Simulation summary

Crystal, Space group, Functional, Remark, Result
SbOF3, Cmcm, HSE06, -, "computed smallest direct band-gap energy Eg,dir 3.66 eV; computed fundamental gap including spin–orbit effects 3.64 eV; computed minimum vertical band gap in the presence of SOC 3.67 eV"
Tm2Te4SO14, P-1, r²SCAN, -, Tm 5d orbital occupancy per atom 1.1; occupied Tm 5d band centre relative to the VBM -3.27 eV; Te 5s orbital occupancy per atom 1.4; occupied Te 5s band centre relative to the VBM -7.89 eV; Te 5p orbital occupancy per atom 1.9; occupied Te 5p band centre relative to the VBM -4.11 eV
NiIBr, P63mc, r²SCAN+U+rVV10, -, electron effective mass 4.10 m0
CaMo2O4, Cm, r²SCAN+U, -, magnetization M 0.14 μB/atom
BaCuScTe3, Cmcm, r²SCAN+rVV10 shifted to the HSE06 gap, -, "n (E ∥ a, λ = 589 nm) 3.63; refractive index at 589 nm for light polarized along b 3.26; real part of the refractive index for E ∥ c at 589 nm 4.07"
Ni8GaSb2, C2/m, r²SCAN, -, product of resistivity and electron mean free path along the least favourable axis 13.5 ×10⁻¹⁶ Ω m²
AuGa5, C2/m, r²SCAN, -, mean Bader atomic volume of gold 22.3 Å³; mean Bader atomic volume of gallium 17.4 Å³
Ba2PdCu3Sb4, P-4m2, r²SCAN, -, unscreened Drude plasma energy 4.15 eV; lowest of the three principal unscreened plasma energies 2.52 eV; position of the lowest plasmon resonance 12.26 eV; solar absorptance αs (opaque) 46 %; VLT (10 nm film) 44 %; hyperbolic window width 0.00 eV
NaTlZnCl4, P21/m, r²SCAN+rVV10, -, energy separation between the two highest valence bands 0.00 eV
CsLiNpO3, Cmcm, r²SCAN+U, -, magnitude of ms(Np) with SOC 2.50 Bohr magnetons
VNi2Pd6, C2/m, r²SCAN, -, magnetization M 0.08 μB/atom
V6SnP, Pm-3, r²SCAN, -, interband contribution to ε2 at 0.5 eV 68; interband contribution to ε2 at 0.75 eV 55; interband contribution to ε2 at 1 eV 51; interband contribution to ε2 at 1.25 eV 47; interband contribution to ε2 at 1.5 eV 32; interband contribution to ε2 at 2 eV 32
Mg2Ni3Ga, P63/mmc, r²SCAN, -, plasma frequency 4.74 eV; r.m.s. Fermi speed 5.10 ×10⁵ m/s; ρλ 11.5 ×10⁻¹⁶ Ω m²; min. plasma freq. 3.51 eV; highest plasma frequency ωp in any direction 6.53 eV; ρλ product along the best axis 6.19 ×10⁻¹⁶ Ω m²
Sc3CrGa3Ge2, P-62m, r²SCAN, -, magnetization M 0.00 μB/atom
Ti3O3N2, Cmc21, r²SCAN, -, Ti 3d orbital occupancy per atom 2.0; occupied Ti 3d band centre relative to the VBM -3.26 eV; O 2p orbital occupancy per atom 4.9; occupied O 2p band centre relative to the VBM -3.79 eV; N 2p orbital occupancy per atom 4.1; occupied N 2p band centre relative to the VBM -1.73 eV
U2W2C3, C2/m, r²SCAN, -, U 6d orbital occupancy per atom 2.7; U 5f orbital occupancy per atom 2.8; occupied U 5f band center relative to the Fermi level -0.92 eV; W 5d orbital occupancy per atom 4.6; occupied W 5d band center relative to the Fermi level -3.34 eV; C 2p orbital occupancy per atom 3.0
ordered InSb0.5P0.5, Cm, r²SCAN+rVV10, -, C11 104 GPa; C12 28.8 GPa; C13 36.8 GPa; C22 98.5 GPa; C23 41.1 GPa; C33 91.0 GPa
YSiF7, P21/c, r²SCAN, -, volume 12.2 Å^3/atom
VS2, Fmm2, r²SCAN + SOC, -, magnetocrystalline anisotropy K 0.0032 MJ/m³; magnetocrystalline anisotropy energy 0.0011 meV per magnetic atom
RbVO2(SO4), P212121, r²SCAN, -, S–O nearest-neighbor distance 1.44 Å; V–O nearest-neighbor distance 1.59 Å; Rb–O nearest-neighbor distance 2.86 Å
La2PdAu2, C2/m, r²SCAN, -, C11 69.8 GPa; C12 55.1 GPa; C13 58.9 GPa; C22 105 GPa; C23 65.0 GPa; C33 87.4 GPa
Ba2Pd3AgGe4, P-4m2, r²SCAN, -, hyperbolic window width 0.00 eV; interband ε2 averaged over 800–2500 nm 35
Cs2Rb2ZnP2, R-3m, r²SCAN + SOC, -, spin-splitting energy ΔE (VB) 0.00 meV; valence-band spin-splitting coefficient α 0.00 eV Å; conduction-band spin splitting 0.00 meV; k-linear conduction-band spin-splitting coefficient 0.00 eV Å
Hf4C2Te, R-3m, r²SCAN, -, colour parameter L* 69; a* coordinate in CIELAB color space 5; CIELAB b* 7; chroma C* 9
Gd6TcO12, R-3, r²SCAN shifted to the HSE06 gap, -, n∞ 2.23; optical dielectric constant 4.97; 589 nm refractive index 2.32; long-wavelength Δn 0.055; 589 nm birefringence 0.042; direct optical absorption onset E_onset at 1 μm⁻¹ 1.70 eV
Sr6As3O2, I4/mmm, r²SCAN+rVV10, -, volume-normalized absorption cross section of a small nanosphere in water (400–700 nm) 2.7 μm²/μm³; volume-normalized absorption cross section of a small nanosphere in water (700–1350 nm) 8.3 μm²/μm³
ordered Ba1.5Ca1.5MoN4, P212121, r²SCAN, -, conduction-band density-of-states effective mass 2.6 m0; effective density of states in the conduction band at room temperature 1.1e+20 cm^-3; splitting between the lowest and second-lowest conduction bands 0.00 eV; mh* 7.4 m0; mdh* 8.8 m0; Nv at room temperature 6.6e+20 cm^-3
CsCl-type LaMg, -, r²SCAN, -, ⟨q_Bader⟩(La) 0.64 e; ⟨q_Bader⟩(Mg) -0.64 e
Na2InAcF8, P2/m, r²SCAN shifted to the HSE06 gap, -, "principal refractive index at 589 nm (axis inclined 22° to c) 1.47; refractive index at 589 nm for light polarized along b 1.49; n (λ = 589 nm, E at 24° to a) 1.49"
La2BiInO7, Imma, HSE06, -, "computed smallest direct band-gap energy Eg,dir 2.16 eV; computed fundamental gap including spin–orbit effects 2.19 eV; computed minimum vertical band gap in the presence of SOC 2.19 eV"
LaAmO4, R-3m, r²SCAN, -, interband ε2 averaged over 800–2500 nm 5.3
Tl2ErYS4, P2/m, HSE06, 4f levels left out, "computed smallest direct band-gap energy Eg,dir 2.40 eV; computed fundamental gap including spin–orbit effects 1.83 eV; computed minimum vertical band gap in the presence of SOC 2.36 eV"